the vanadium technetium germanide VTc2Ge (space group Fm-3m) was studied in r²SCAN+rVV10, where its net magnetic moment μ equals 0.00 Bohr magnetons per atom.